Calculated properties

Y-Co-Cu compound Y6CoCu5 (space group C2/m, #12), point defect Au_Cu (site 2 of 3), sublattice concentration 1/10
functional: BEEF-vdW
DOS near E_F (about ±0.4 eV): 0.755 states/eV per atom

Mg2CdZn2Te5 (magnesium cadmium zinc telluride) (space group I-4m2, #119), (100) slab, 6.7 Å thick
functional: HSE06 hybrid DFT
calculated min. direct gap: 2.521 eV

V-Co compound VCo5 (space group Cmmm, #65), (010) slab, 10.5 Å thick
functional: MACE-MPA-0 (machine-learned potential)
surface energy: 2.65 J m⁻²

1T-ZrTe2 (space group P-3m1, #164), point defect Lu_Zr, sublattice concentration 1/9
functional: HSE06+D3(BJ)
DOS near E_F (about ±0.4 eV): 0.150 states/eV per atom

Cu10In5B5As2S18 (space group P1), middle pair
functional: r2SCAN+rVV10
pairwise interaction energy ΔE_int (positive = repulsive): -0.261 eV

In4Se3S, P substituting for S (site 2 of 2) in a sheet, 1 in 4
functional: DFT (PBEsol)
remark: doubtful
IP: 5.71 eV

Cs2Zn2STe2 (space group C2/m), (110) surface, 4.1 Å film
functional: HISS+SOC
calculated E_gap: 3.54 eV

HfGaS (hafnium gallium sulfide) (space group P4/nmm, #129), point defect V_S⁰, supercell size: 48 atoms
functional: r2SCAN meta-GGA
DOS near E_F (about ±0.4 eV): 0.342 states/eV per atom

La-Rh-Ga compound LaRhGa3 (space group I4mm, #107), (100) slab, 8.6 Å thick
functional: HISS
remark: doubtful: it includes the strain energy of another functional's geometry
surface energy: 1.22 J m⁻²

Hf2Ta2AlC3 (hafnium tantalum aluminum carbide) (space group P63/mmc, #194), point defect Ga_Al, dopant: Ga, 25%
functional: HSE06 hybrid DFT
DOS near E_F (about ±0.4 eV): 0.214 states/eV per atom

La-Pt-Ga-Al compound La2Pt4Ga3Al (space group P-4m2, #115)
functional: DFT (PBEsol)
DOS near E_F (about ±0.4 eV): 0.672 states/eV per atom

NbSi2 (niobium silicide) (space group P3112, #151)
functional: r2SCAN meta-GGA
DOS near E_F (about ±0.4 eV): 0.301 states/eV per atom

4H-NbSe2 (space group P-6m2, #187), point defect Sn_Nb (site 1 of 3), sublattice concentration 1/16
functional: GFN1-xTB (tight binding)
remark: doubtful: it relaxed to a cell whose proportions differ from the given one's by over 8%
DOS near E_F (about ±0.4 eV): 0.966 states/eV per atom

Pd4Fe2Se3S (space group Cm, #8)
functional: r2SCAN meta-GGA
DOS near E_F (about ±0.4 eV): 0.525 states/eV per atom

Hf4FeNiAs2 (hafnium iron nickel arsenide) (space group Pm, #6)
functional: r2SCAN+rVV10
mean atomic volume: 17.0 Å^3/atom

Sr-Ca-Zn compound Sr2CaZn9 (space group C2/m, #12), point defect V_Sr⁰, supercell size: 36 atoms, reference: pure elements
functional: r2SCAN+rVV10
ΔE_f: 1.53 eV

RbLiWO4 (space group I-4), (100) surface, 14.4 Å film
functional: HSE06 hybrid DFT
IP: 7.84 eV

LiVSe2 (space group R3m), (11-20) surface, 13.4 Å film
functional: PBEsol+DMFT
largest long-lived d-shell local moment in the paramagnetic state: 0.273 μ_B
maximum instantaneous local moment of a d shell: 1.917 μ_B

Co-Pt compound CoPt2 (space group I4/mmm, #139), (100) slab, 4.0 Å thick
functional: DFT (PBEsol)
surface energy: 2.47 J m⁻²

HfNi6Sn (space group P4/mmm), neutral Hf vacancy, 32-atom cell, from the pure elements
functional: r2SCAN meta-GGA
ΔE_f: 4.74 eV

Ba2MgP2 (barium magnesium phosphide) (space group Ibam, #72), point defect O_P, sublattice concentration 1/12
functional: HSE06 hybrid DFT
calculated largest energy gap near the Fermi level: 1.300 eV
calculated electronic gap between occupied and empty levels: 0.000 eV

CdTlSbBr6 (space group P312, #149), point defect H_i⁰, supercell size: 27 atoms
functional: BLYP
calculated electronic gap between occupied and empty levels: 0.651 eV

Ag-Cu compound Ag6Cu (space group I4/mmm, #139), point defect V_Cu⁰, 35-atom supercell, Cu-rich conditions
functional: PET-MAD-S 1.6 (machine-learned potential)
ΔE_f: 0.46 eV

Ta-Mo-Ir compound TaMoIr2 (space group P4/mmm, #123), point defect V_Ir⁰, supercell size: 32 atoms
functional: vdW-DF2
DOS near E_F (about ±0.4 eV): 0.889 states/eV per atom